{"compound": "zircon-type ZrSiO4", "system": "vacancy–lanthanum complex (V_O–La_Zr), charge +2, spin 1/2, about C1 symmetry, nucleus: La with 7 O at 2.28 to 2.44 Å, part of the defect, 4.85 Å from the atom with the most spin", "method": "PBEsol on HSE06 geometries", "remark": "the defect's images may have set the spin's place; the isotropic part lacks core polarization", "isotropic ¹³⁹La hyperfine coupling a [MHz]": 8.34, "axial ¹³⁹La hyperfine coupling b (A∥ = a + 2b) [MHz]": 14.7}
{"compound": "2H-WS2", "system": "molybdenum–carbon complex (Mo_W–C_S), 2H polytype, at the measured lattice, charge 0, Cs symmetry, local vibrational mode: the 2nd highest of 5", "method": "DFT (r2SCAN)", "share of the mode's kinetic energy (on the defect's C)": 0.93, "share of the mode's kinetic energy (on a W 2.02 Å from the defect's C)": 0.03, "angle of the motion from the c axis (for the defect's C) [degrees]": 35}
{"compound": "gas-phase dissociation MgCp(NHtBu)⁺ → Mg(NHtBu) + Cp⁺", "method": "ωB97M-V//ωB97X-D3(BJ)", "remark": "not checked against measurements", "dissociation energy at 0 K [eV]": 4.81}
{"compound": "bare silicon (001) wafer surface, 2×1 reconstructed", "system": "reaction Ge2H6(g) → Ge2H5* + H* (dissociative adsorption) at neighbouring atoms of two dimers in one row (bare Ge and bare Ge), A = 2.36 nm² per surface cell", "method": "rev-vdW-DF2//r2SCAN+rVV10", "remark": "not checked against measurements", "adsorption energy before reaction (negative if bound) [eV]": -0.67}
{"compound": "missing arsenic atom near the interface of Al0.25Ga0.75As coherently grown on GaAs(001)", "system": "depth 9.2 Å in GaAs from interface 1, 4 Ga nearest neighbours", "method": "DFT (r2SCAN)", "remark": "one site in one model; a metastable level in HSE06; the same calculation in HSE06 missed its lab check", "transition level above valence band of GaAs (+1/0) [eV]": 0.48, "transition level above valence band of GaAs (0/-1) [eV]": 0.42}
{"compound": "layered hexagonal (held flat) AlN with Mg on 25% of the cation sites and Zr on 25% of the cation sites, with the dopants confined to every second basal plane", "system": "no external stress, supercell composition Al24Mg12Zr12N48", "method": "DFT (r2SCAN)", "remark": "not checked against measurements", "energy relative to the wurtzite phase [meV per formula unit]": 77.6}
{"compound": "bare Al(111)", "system": "etch step CH3F(g) → CH3 (on 1 Al) + F (on 1 Al) (CH3F breaking its C-F bond), 1.10 nm² cell", "method": "r2SCAN+rVV10", "remark": "not checked against measurements", "adsorption energy before reaction (negative if bound) [eV]": -0.20, "reaction energy (from the separated reactants to the product) [eV]": -2.05}
{"compound": "a-In-Zn-O (cation ratio In:Zn = 2:1)", "system": "O atom (bonded to 4 In; 2.78 Å from the defect) at an O vacancy (charge 0; the missing O was bonded to 3 In and 1 Zn; nearest metals In at 1.6 Å, In at 2.1 Å, In at 2.4 Å, Zn at 2.7 Å and In at 3.7 Å)", "method": "DFT (r2SCAN)", "remark": "not checked against measurements; a learned potential made the glass; it may ionize in a larger cell; with the core hole its sign may differ", "initial-state O 1s binding-energy shift (relative to its element's mean in the defect-free film) [eV]": 0.44, "initial-state O 1s binding-energy shift (relative to the same atom without the defect) [eV]": -0.21}
{"compound": "β-Si3N4(0001) with respective NH2 and NH surface densities of 6.0 and 6.0 nm⁻²", "system": "reaction N-H* + Mg(EtCp)2 → N-Mg(EtCp)* + EtCpH (first ligand exchange), in-plane supercell area of 1.50 nm²", "method": "r2SCAN+rVV10", "Hirshfeld charge of the reacting H atom (at the transition state) [e]": 0.05, "Hirshfeld charge of the reacting Mg atom (at the transition state) [e]": 0.48, "highest occupied level of the slab (after the step, with any gaseous product gone, relative to vacuum) [eV]": -4.96, "lowest unoccupied level of the slab (after the step, with any gaseous product gone, relative to vacuum) [eV]": -1.13, "change in the cell's outward dipole (after the step, with any gaseous product gone, from the surface before the step) [e Å]": -0.59}
{"compound": "H-terminated Si(100)-(2×1) (one H per dimer atom)", "system": "gain peak (mostly the Si-H stretch of SiH bonded to three Si; the lower in wavenumber of 2 such) in the infrared difference spectrum (after less before, reacting groups only, field normal to the surface, 20 cm-1 line width) of the step Si-H* + Hf(MeCp)2Me(OMe) → Si-Hf(MeCp)2(OMe)* + CH4, in-plane cell area of 1.2 nm²", "method": "r2SCAN+rVV10", "remark": "not checked against measurements; the product may have lower forms", "infrared intensity gained (per cell, as that of one line of the same height) [km/mol]": 30}
{"compound": "Ti(N(CH3)2)2Cl2 adsorbed on Si-terminated C54-TiSi2(111) precovered with 8.8 Cl per nm²", "system": "1.36 nm² cell", "method": "RPBE//rev-vdW-DF2", "remark": "the same calculation in rev-vdW-DF2 missed its lab check on clean surfaces; the surface itself rearranges; the layer rearranges into a lower form than its reference; the search may have missed a lower arrangement of the layer; may include a further rebuilding of the surface", "adsorption energy (negative if bound) [eV]": 0.39}
{"compound": "a-Ga-Zn-O (cation ratio Ga:Zn = 1:2)", "system": "O atom (bonded to 1 Ga and 3 Zn; 2.95 Å from the defect) at an O vacancy (charge +2; the missing O was bonded to 1 Ga and 3 Zn; nearest metals Zn at 2.3 Å, Zn at 2.8 Å, Zn at 3.3 Å, Zn at 3.3 Å and Zn at 3.6 Å)", "method": "DFT (r2SCAN)", "remark": "such values missed their lab check; a learned potential made the glass; includes a lasting rearrangement of the glass", "quadrupole coupling C_Q of ¹⁷O [MHz]": -1.79, "field-gradient asymmetry η": 0.59}
{"compound": "CuAu-I ordered InGaAs2", "space_group": "#115", "system": "vacancy–tin complex (V_Ga–Sn_In), atomically ordered alloy, global-minimum geometry for each charge state q", "method": "DFT (r2SCAN)", "remark": "not checked against measurements", "lowest principal value of the elastic dipole (positive if it expands the crystal) (charge -2, Fermi level at the valence band top) [eV]": -6.8, "middle principal value of the elastic dipole (positive if it expands the crystal) (charge -2, Fermi level at the valence band top) [eV]": -6.2, "highest principal value of the elastic dipole (positive if it expands the crystal) (charge -2, Fermi level at the valence band top) [eV]": -4.1}
{"compound": "slab model of the tetragonal ZrO2 (101) surface (P42/nmc, free-standing, 6 cation layers)", "system": "indices based on a 3.6 × 3.6 × 5.2 Å unit cell, no adsorbates, 1 Ca_Zr + 1 V_O per 45 Å² cell, dopants at the slab center", "method": "r2SCAN+rVV10", "remark": "not checked against measurements; the doped film is only metastable", "mean change on doping in the bond vectors of cation layer 1 (counted from the surface, mean of both faces) [Å]": 0.22, "mean change on doping in the bond vectors of cation layer 2 (counted from the surface, mean of both faces) [Å]": 0.29, "mean change on doping in the bond vectors of cation layer 3 (counted from the surface, mean of both faces) [Å]": 0.26}
{"compound": "glassy As2Se3", "system": "one N2 molecule, diffusion bottleneck in a single cell, its center 2.36 Å from the closest atom of the guest-free glass, closest contact d(N–Se) = 2.76 Å", "method": "r2SCAN+rVV10", "remark": "a learned potential made the glass; one of the path's saddles is unconfirmed, so the barrier may be too low; a lower path may be missing", "length of the hop over the barrier [Å]": 6.0, "largest net move of an atom of the glass in the hop over the barrier [Å]": 1.4, "barrier of that single hop from its shallower side (at coarser settings) [eV]": 0.39, "barrier of that single hop from its deeper side (at coarser settings) [eV]": 0.66}
{"compound": "monoclinic HfO2(010) film contacted on both sides by W(110)", "system": "W atom (bonded to 10 W at 2.64 to 3.15 Å and 1 Hf at 3.18 Å; 3.8 Å from the defect's centre; in the electrode's outer plane) at C on O's site (1.4 Å outside the electrode's outer plane) in a stack", "method": "PBEsol ΔSCF on r2SCAN geometries", "remark": "atoms' shifts narrowly missed their lab check; one small model of the interface; atoms move off their sites", "core-level W 4f binding-energy shift (relative to the same atom without the defect) [eV]": -0.44, "initial-state part of the W 4f shift (relative to the same atom without the defect) [eV]": -0.45, "final-state (screening) part of the W 4f shift (relative to the same atom without the defect) [eV]": 0.01}
{"compound": "h-BN", "space_group": "#194", "system": "nitrogen–beryllium complex (N_B–Be_B), at the measured lattice, charge -1, atom: N with 3 N at 1.42 to 1.50 Å, part of the defect", "method": "r2SCAN ΔSCF", "remark": "such values missed their lab check", "core-level N 1s binding-energy shift (relative to the perfect crystal) [eV]": 2.31, "initial-state part of the N 1s shift (relative to the perfect crystal) [eV]": 2.58, "final-state (screening) part of the N 1s shift (relative to the perfect crystal) [eV]": -0.27}
{"compound": "TiO2 in the rutile structure with Al on 2 of the Ti sites and 1 O site left vacant in 8 formula units", "system": "lowest-energy configuration found, (101) film strained 50% of the way to the IrO2 lattice, space group P1, ideal rutile axes", "method": "DFT-LDA", "remark": "not checked against measurements; the film keeps a shear from its dopants' order; undoped rutile TiO2 comes out much too soft; includes local shifts around the defects", "ionic polarization from formal charges [μC/cm²]": 11.4}
{"compound": "Al3Sc", "space_group": "#221", "system": "freestanding 3.07 nm thick membrane with (111) surface orientation, made, thickness: 13 atomic layers, top-side adsorbate: ordered O at 3.5 atoms/nm², temperature: 300 K, transport direction: [1-21]", "method": "DFT (r2SCAN)", "remark": "not checked against measurements", "ballistic conductance per width (Fermi level shifted by -0.2 eV) [G₀/nm]": 15.1, "ballistic conductance per width (Fermi level shifted by -0.1 eV) [G₀/nm]": 14.5, "ballistic conductance per width (Fermi level shifted by +0.1 eV) [G₀/nm]": 13.9, "ballistic conductance per width (Fermi level shifted by +0.2 eV) [G₀/nm]": 13.8}
{"compound": "pyridine adsorbed on Ge(111), with one H on each top Ge atom", "system": "adsorbed without dissociation, 0.80/nm²", "method": "rev-vdW-DF2//r2SCAN+rVV10", "remark": "not checked against measurements", "adsorption energy (negative if bound) [eV]": -0.29}
{"compound": "substitutional Sc on one Si site 0.4 Å below the Si-terminated TaSi2(10-12) surface", "method": "BEEF-vdW on rescaled rev-vdW-DF2 geometries", "remark": "the same calculation in rev-vdW-DF2 missed its lab check on pure metals", "substitution energy (Sc taken from solid Sc, Si returned to solid Si) [eV]": 0.03, "segregation energy (from the like site 4.2 Å deep, negative if this site is favored) [eV]": -1.34}
{"compound": "α-cristobalite SiO2(101) with 4.9 Q³ silanols/nm²", "system": "O atom (in H5O3Si2; bonded to O and Si; accepting an H bond from O) of the adsorbed product of the step O-SiH2(SiH3)* + O3 → O-SiH(SiH3)(OOOH)* (earlier: Si3H8 binds at O-H and loses SiH3 as SiH4), adsorbed at a surface density of 0.61 × 10¹⁴ per cm²", "method": "r2SCAN ΔSCF on r2SCAN+rVV10 geometries", "remark": "not checked against measurements; the product may have lower forms; less sure, as electrons probably drifted into a level that the hole pulls down", "core-level O 1s binding-energy shift (relative to O bonded to O in gaseous O3) [eV]": -3.26, "final-state (screening) part of the O 1s shift (relative to O bonded to O in gaseous O3) [eV]": -1.83}
{"compound": "excess Sn atom dissolved in OSG (SiCOH) with 1 methyl : 3 Si", "system": "total charge +2, EF halfway between the band edges, sample mean over cells with the metal at each cell's lowest-energy site", "method": "DFT (r2SCAN)", "remark": "not checked against measurements; the glass is a bond-switching model", "solution energy (against bulk Sn) [eV]": 3.59, "solution energy (against a free Sn atom) [eV]": 0.46}
{"compound": "perovskite SrZrO3 with 2 Hf for Zr in 8 formula units", "system": "one quasi-random cell, stress-free, space group P21/m, pseudocubic axes a ≤ b ≤ c, single domain at 0 K and fixed strain", "method": "DFT-LDA", "remark": "the same calculation in r2SCAN+rVV10 missed its lab check", "lowest principal static permittivity": 29.4, "middle principal static permittivity": 31.8, "highest principal static permittivity": 33.3}